{"compound": "monoclinic HfO2", "space_group": "P21/c", "system": "Pb on Hf's site, net spin 1 μB at charge +1 and 0 μB at charge 0", "method": "HISS", "remark": "such values missed their lab check", "1D effective phonon energy ħΩ, charge +1, +1/0 CCD [meV]": 27, "Franck–Condon shift dFC in charge state 0, from the geometry of charge state +1 [eV]": 1.43, "Huang–Rhys S of the final charge state 0 after a vertical transition at the geometry of charge state +1": 43, "1D effective phonon energy ħΩ, charge 0, +1/0 CCD [meV]": 29, "PL FWHM (0 K, electron capture, initial charge +1) [eV]": 0.55}